Computed values

Q: What does rev-vdW-DF2 give for chlorine atom on Ru/Si-terminated RuSi(110) with the CsCl structure, precovered with O at 13.4 per nm² (cell cross-section 0.97 nm^2) (remark: the surface itself rearranges; the layer rearranges into a higher form than its reference, and a lower one may exist; an adsorbed state may be short-lived; the layer has a lower arrangement that the search missed; may include a further rebuilding of the surface)?
A: The net Bader charge on the adsorbate is -0.72 e, the work function change on adsorption is 0.03 eV and the highest harmonic wavenumber of the adsorbate is 382 cm-1.

Task: estimate the r2SCAN meta-GGA result for Mg on Si's site next to Ti on Si's site in 4H-SiC [P63mc] (4H polytype, charge -2, C1 symmetry, local vibrational mode: the 2nd highest of 5, mostly of atoms other than the defect's Mg, in a phonon gap).
Answer: share of the mode's kinetic energy (on a C 2.07 Å from the defect's Mg) 0.19, share of the mode's kinetic energy (on a nearby C) 0.16, share of the mode's kinetic energy (on a C 2.09 Å from the defect's Mg) 0.09 and share of the mode's kinetic energy (on a C 2.08 Å from the defect's Mg) 0.09

Q: What does HSE06//r2SCAN+rVV10 give for GaN(10-10) with OH singly capping each uppermost Ga and H singly capping each uppermost N, at an adsorbed HCl loading of 4.1 per nm² (0.99 nm^2 surface supercell) (remark: a rebuilt layer, which a real surface needn't reach)?
A: The shift of the vacuum level from the unmodified surface (against the potential deep in the slab) is 1.36 eV.

Task: estimate the PBEsol on r2SCAN geometries result for one additional Sn atom in an amorphous SiO2 network carrying one OH group per six Si atoms (charge q = +2, E_F − E_VBM = E_g/2, mean of the per-cell minimum-energy sites) (remark: not checked against measurements; the glass is a bond-switching model).
Answer: solution energy (against bulk Sn) 2.02 eV and solution energy (against a free Sn atom) -1.54 eV

Task: estimate the LAK on r2SCAN geometries result for a Ga atom (bonded to 4 O; 2.67 Å from the defect) at an O vacancy with one H 2.6 Å away (charge -1; as H on metal; the missing O was bonded to 2 In and 1 Ga; the metals nearest to the vacant site are Ga at 1.6 Å, In at 1.9 Å, In at 2.0 Å, Ga at 3.6 Å and In at 3.7 Å) in amorphous In-Ga oxide (In:Ga = 1:1) (remark: such values missed their lab check; a learned potential made the glass; metals trap two of the electrons, and in HSE06 such forms are almost never as stable as charge +1).
Answer: quadrupole coupling C_Q of ⁷¹Ga -22.1 MHz

Q: What does ωB97M-V//r2SCAN+rVV10 give for the reaction Si* + F* + H(Me2amd)(g) → Si(Me2amd)* + HF(g) (Me2amd = N,N'-dimethylacetamidinate) at a top Si atom (originally bonded to 3 N and 1 F) on β-Si3N4(0001) surface terminated with 6.0 F and 6.0 NH per nm² (1.50 nm^2 surface supercell) (remark: not checked against measurements)?
A: The reaction energy of the ligand's uptake is 0.93 eV.

Q: What does harmonic transition-state theory on rev-vdW-DF2 give for the surface reaction of acac ligands with adsorbed H2O2 to adsorbed Hacac and OOH on Ni(111) (Hacac: acetylacetone (enol), acac: acetylacetonate) (remark: this method missed its lab check on barriers; only an estimate, as no saddle converged; a reactant or product has no intact minimum)?
A: The log10 of the forward rate constant in s⁻¹ (200 °C, per site at unit coverages) is 8.2, the log10 of the forward rate constant in s⁻¹ (300 °C, per site at unit coverages) is 8.8 and the log10 of the forward rate constant in s⁻¹ (400 °C, per site at unit coverages) is 9.1.

Q: What does PBEsol ΔSCF on r2SCAN+rVV10 geometries give for a surface Co atom (bonded to 7 Si, and to Zr of the adsorbate; 0.6 Å below the adsorbate-free surface's top heavy atom; one of 3 alike) beside intact adsorbed ZrCp(NMe2)3 on clean CoSi2(111) surface with Si–Co–Si trilayer termination (surface coverage 0.91 nm⁻²) (remark: its lab check passed, but had no case like this; partly dissociated, with a bond stretched by over 18%; its calibration, in a metal, may not carry over)?
A: The core-level Co 2p3/2 binding energy (from the Fermi level, calibrated to one measured line) is 778.43 eV.